Within B3LYP-D4/C-PCM with no outer waters, [Cd(H2PO4)2(H2O)4] (solvent: water) (octahedral, singlet, ligand bound by 2 phosphoryl O, protonated at phosphoryl O ×4; ligand, in any protonation state: phosphate) is found to have a shortest bond length from Cd to the ligand's phosphoryl O of 2.293 Å, a longest bond length from Cd to the ligand's phosphoryl O of 2.345 Å, a shortest bond length from Cd to water of 2.333 Å and a longest bond length from Cd to water of 2.390 Å.